| formula | space group | case | theory | remark | result |
|---|---|---|---|---|---|
| Ca2BaNP | P4/mmm | at p = 4.5 GPa | r²SCAN | doubtful | lattice constant c 5.195 Å |
| Bi2RbCsO5 | P1 | - | MS-PBEl | doubtful | mean electron mass 1.35 electron masses |
| DyRu2BP | Cmcm | - | MACE-MPA-0 (machine-learned potential) | - | volume 15.1 Å³ per atom |
| AlScMgTe4 | I-4 | - | PBEsol | - | mean electron mass 0.50 electron masses |
| Ag6CuCo5 | Cmmm | - | EAM (force field) | - | bulk modulus 148 GPa |
| RbKHgSb | P-6m2 | - | LDA | doubtful: it includes the strain energy of another functional's geometry | energy of formation -0.28 eV per atom |
| Bi-IV | Cmce | +3% uniaxial strain along [001] | PBEsol | - | longest distance from Bi to its first shell of neighbours 3.662 Å; mean transverse strain -1.080 % |
| Co5Si | Cmmm | in the ferromagnetic phase | PBEsol | - | density of states within about 0.4 eV of the Fermi level 1.296 states/eV per atom; spin polarisation near the Fermi level -33.82 %; largest spin moment on one atom 1.263 μB |
| C17H13F3O5S | P-1 | - | TASK | - | hole mass (harmonic mean over directions) 2.584 m_e |
| LiSiNO | Pmmn | - | PBEsol | - | elastic Debye temperature 1088 K |
| Pd2PSb2Cl | P2_1 | - | r²SCAN | - | calculated band gap 0.00 eV |
| Al2Fe2Si | P-3m1 | - | mBEEF | - | energy of formation -0.20 eV per atom |
| C18H12Br4 | P-1 | - | HSE06+D3(BJ) | - | volume 12.7 Å³ per atom |
| WNb2TaS8 | P-6m2 | - | HSE06 | doubtful: it includes the strain energy of another functional's geometry | energy of formation -1.06 eV per atom |
| Li4SiGeS6 | Cm | biaxially strained by +1.5% in the (001) plane | SOGGA | - | volume 19.5 Å³ per atom |
| Pb2SnLa6 | Amm2 | - | HSE06 | - | calculated band gap 0.00 eV |